Simulation summary

[r2SCAN ΔSCF on r2SCAN+rVV10 geometries] clean (001) face of ZrO2 in the monoclinic phase, S atom (in C2H5S; bonded to C, and to 2 Zr of the surface) of reacted EtSH (split into C2H5S (on Zr) and H (on O)), surface coverage 0.93 nm⁻² (remark: not checked against measurements; the surface is metastable, as it has a lower form; other products may be lower): S 2p3/2 core-level shift relative to S bonded to H and C in gas-phase ethanethiol = -2.07 eV, initial-state part of the S 2p3/2 shift (relative to S bonded to H and C in gaseous EtSH) = 0.17 eV, final-state (screening) part of the S 2p3/2 shift (relative to S bonded to H and C in gaseous EtSH) = -2.24 eV
[RPBE ΔSCF on r2SCAN+rVV10 geometries] clean NiSi(010) slab (Miller indices referred to the Pnma cell with b shortest), S atom (bonded to 4 F, and to 2 Si of the surface) of intact adsorbed SF4, surface coverage 0.89 nm⁻² (remark: not checked against measurements; the thin slab distorts; the surface is metastable, as it has a lower form; at best metastable, as a reacted form is lower): XPS chemical shift of S 2p3/2 vs. S bonded to 4 F in SF4(g) (adsorbate-free surface work function added) = -5.69 eV
[RPBE ΔSCF on r2SCAN+rVV10 geometries] Ru(0001), with a full layer of H in fcc hollows, S atom (in a molecule with no bond to the surface; bonded to H and C) of intact adsorbed PhSH, coverage 0.99 per nm² (remark: not checked against measurements; a charge-transfer final state, so the main line may lie higher): core-level S 2p3/2 binding-energy shift (relative to S bonded to H and C in gaseous PhSH, after adding the adsorbate-free surface's work function) = -1.18 eV
[PBEsol ΔSCF on r2SCAN+rVV10 geometries] Si(100)-(2×1), with one F on each dimer atom, S atom (in F4S, which has no bond to the surface; bonded to 4 F) of reacted SF6 (split into F4S (with no bond to the surface) and 2 × F (on Si)), coverage 0.85 per nm² (remark: not checked against measurements; other products may be lower; less sure, as electrons probably drifted into a level that the hole pulls down; a charge-transfer final state, so the main line may lie higher): S 2p3/2 binding energy shift relative to S bonded to 6 F in gas-phase SF6 = -4.41 eV
[r2SCAN ΔSCF on r2SCAN+rVV10 geometries] bare TiN(100), S atom (bonded to 2 O, and to Ti of the surface) of intact adsorbed SO2, coverage 0.86 per nm² (remark: not checked against measurements): XPS chemical shift of S 2p3/2 vs. S bonded to 2 O in SO2(g) (adsorbate-free surface work function added) = -7.44 eV, initial-state S 2p3/2 binding energy shift (vs. S bound to 2 O in gaseous SO2, work function of the adsorbate-free surface added) = -3.48 eV, final-state (FS) term of the S 2p3/2 CLS (ref. S bound to 2 O in SO2 gas, adsorbate-free surface WF added) = -3.96 eV
[PBEsol ΔSCF on r2SCAN+rVV10 geometries] clean (001) face of HfO2 in the monoclinic phase, S atom (bonded to 2 H, and to Hf of the surface; donating an H bond to O) of intact adsorbed H2S, surface coverage 0.95 nm⁻² (remark: not checked against measurements; the surface is metastable, as it has a lower form; at best metastable, as a reacted form is lower): S 2p3/2 binding energy shift relative to S bonded to 2 H in gas-phase H2S = -0.79 eV
[HSE06 ΔSCF on r2SCAN+rVV10 geometries] hydroxylated cubic bixbyite Y2O3(111) (3.1 bridging OH/nm²), S atom (in CH3O3S; bonded to 3 O and C) of the adsorbed product of the step OH* + MeSO3H → O3SMe* + H2O, surface coverage 0.52 nm⁻² (remark: not checked against measurements; the product may have lower forms): S 2p3/2 binding energy shift with respect to S bound to 3 O and one C in gaseous methanesulfonic acid = -1.67 eV
[PBEsol ΔSCF on r2SCAN+rVV10 geometries] bare Si0.5Ge0.5(100), with buckled dimers (p(2×2)), S atom (in F3S; bonded to 3 F, and to Ge of the surface) of reacted SF6 (split into F3S (on Ge), F (on Ge) and 2 × F (on Si)), coverage 0.82 per nm² (remark: not checked against measurements; one random arrangement of the alloy; other products may be lower; less sure, as electrons probably drifted into a level that the hole pulls down): S 2p3/2 binding energy shift relative to S bonded to 6 F in gas-phase SF6 = -8.67 eV